Ge vacancy near the interface of SiO2 on relaxed Si0.75Ge0.25(001), 7.9 Å into Si0.75Ge0.25 from interface no. 1, site having 1 Ge and 3 Si atoms as bonding partners by HSE06 (remark: one site in one model; one charge is only metastable; not converged with the cell's size; this method missed its lab check) => transition level above valence band of Si0.75Ge0.25 (-2/-3) 1.39 eV, transition level below conduction band of Si0.75Ge0.25 (-2/-3) -0.38 eV, transition level above valence band of amorphous SiO2 (-2/-3) 5.55 eV, transition level below conduction band of amorphous SiO2 (-2/-3) 1.92 eV
H at an interstitial site near the interface between HfO2/SiO2 and strained Si0.75Ge0.25(001) (in-plane lattice parameter of Si), in Si0.75Ge0.25, 0.4 Å from the lower Si0.75Ge0.25(001)/SiO2 interface (no. 4), bonded to 2 Si for q = +1 and 1 Si for q = -1 by HISS (remark: one site in one model; its depth differs with its charge; the same calculation in HSE06 missed its lab check) => transition level above valence band of Si0.75Ge0.25 (+1/-1) 0.12 eV
Si vacancy close to the interface of a Si0.75Ge0.25 epilayer pseudomorphically strained to Si(001), Si side of interface 1, 2.0 Å in, site bound to 4 Si by HSE06 (remark: one site in one model; a nearby site is lower; a lower state of another sort isn't counted; this method missed its lab check) => transition level above valence band of Si0.75Ge0.25 (0/-1) 0.45 eV, transition level below conduction band of Si0.75Ge0.25 (0/-1) 0.46 eV, transition level above valence band of Si (0/-1) 0.72 eV, transition level below conduction band of Si (0/-1) 0.41 eV, transition level above valence band of Si0.75Ge0.25 (-1/-2) 0.61 eV, transition level below conduction band of Si0.75Ge0.25 (-1/-2) 0.30 eV